Computed values

Formula, Space group, Case, Method, Remark, Result, observed
Zr₂Ta₂WC₅, "C2/m, No. 12", "Ti atom occupying a Zr lattice site, substitution level 1/6", r2SCAN, -, "a 5.523 Å; b-axis lattice constant 3.188 Å; unit-cell parameter c 13.14 Å; doped-site bond distance d_avg, averaged over the 6 nearest neighbours 2.245 Å; relative variation of the volume per atom -1.257 %", -
MoAl₅, "P6₃22, No. 182", "Bi atom occupying a Mo lattice site, substitution level 1/8", r2SCAN, -, "a 4.919 Å; unit-cell parameter c 8.951 Å; doped-site bond distance d_avg, averaged over the 12 nearest neighbours 2.968 Å; relative variation of the volume per atom 3.277 %", -
Ti₅Nb₂C₆N, "P1, No. 1", -, r2SCAN, -, a 3.085 Å; b-axis lattice constant 6.892 Å; unit-cell parameter c 7.562 Å, -
MoCoGe₄, "Pmc2₁, No. 26", -, r2SCAN, -, a 3.455 Å; b-axis lattice constant 8.090 Å; unit-cell parameter c 6.354 Å; ρ 8.328 g/cm3; mean NN distance 2.489 Å; smallest interatomic separation 2.376 Å, -
Ba₂SrGaO, "P4/mmm, No. 123", -, r2SCAN, -, a 5.497 Å; unit-cell parameter c 5.022 Å; ρ 4.901 g/cm3; mean NN distance 2.849 Å; average distance between Ga and its 12 nearest neighbours 3.778 Å, -
HgTe, "C2, No. 5", -, PBEsol, -, a 7.824 Å; b-axis lattice constant 4.518 Å; unit-cell parameter c 10.16 Å; ρ 9.099 g/cm3; mean NN distance 2.743 Å; average distance between Te and its 4 nearest neighbours 2.917 Å, HgTe (F-43m): density = 8.17 g/cm³
Ga2SSe2, I41md, "Al substituting for Ga, 1 in 12", r2SCAN, -, "a 7.008 Å; unit-cell parameter c 11.26 Å; doped-site bond distance d_avg, averaged over the 4 nearest neighbours 2.380 Å; relative variation of the volume per atom -0.081 %", -
Cu₂Ge₃O₈, "C2/m, No. 12", -, HSE06, not the ground state, a 9.815 Å; b-axis lattice constant 5.627 Å; unit-cell parameter c 4.943 Å; ρ 5.867 g/cm3; mean NN distance 1.885 Å; lattice angle β of the conventional cell 101.2 degrees, -
In6P3AsSb2, Pm, "N substituting for P (site 2 of 3), 1 in 6", r2SCAN, -, "a 7.473 Å; b-axis lattice constant 4.286 Å; unit-cell parameter c 10.54 Å; doped-site bond distance d_avg, averaged over the 4 nearest neighbours 2.296 Å; relative variation of the volume per atom -3.491 %", -
Sc₄CSb₂, "I4/mmm, No. 139", "Sn atom occupying a Sb lattice site, substitution level 1/10", r2SCAN, -, "a 4.453 Å; unit-cell parameter c 14.80 Å; doped-site bond distance d_avg, averaged over the 9 nearest neighbours 3.090 Å; relative variation of the volume per atom 0.128 %", -
Na3SmBr6, R-3, "I substituting for Br, 8.33% I", PBEsol, -, "a 7.401 Å; unit-cell parameter c 20.36 Å; doped-site bond distance d_avg, averaged over the 4 nearest neighbours 3.173 Å; relative variation of the volume per atom 1.712 %", -
Heusler MnCo₂Ge, -, "Be atom occupying a Mn lattice site, substitution level 1/8", r2SCAN, -, "a 5.660 Å; doped-site bond distance d_avg, averaged over the 8 nearest neighbours 2.408 Å; relative variation of the volume per atom -1.355 %", -
ordered Ge₀.₈₇₅Si₀.₁₂₅, "Pm, No. 6", -, r2SCAN, -, a 6.561 Å; b-axis lattice constant 3.976 Å; unit-cell parameter c 6.873 Å, -
CdCN₂, "R3̄m, No. 166", "Ga atom occupying a Cd lattice site, x_Ga = 12.5%", r2SCAN, -, "a 3.506 Å; unit-cell parameter c 14.49 Å; doped-site bond distance d_avg, averaged over the 6 nearest neighbours 2.152 Å; relative variation of the volume per atom -2.674 %", -
Ti2Sn, P63/mmc, "Er substituting for Sn, 25% Er", PBEsol, -, "a 4.702 Å; unit-cell parameter c 5.685 Å; doped-site bond distance d_avg, averaged over the 11 nearest neighbours 2.980 Å; relative variation of the volume per atom 2.544 %", -
Ti₄NbAl₁₁, "P4mm, No. 99", "Ta atom occupying a Nb lattice site, substitution level 1/4", r2SCAN, -, "a 3.908 Å; unit-cell parameter c 16.49 Å; doped-site bond distance d_avg, averaged over the 12 nearest neighbours 2.820 Å; relative variation of the volume per atom -0.017 %", -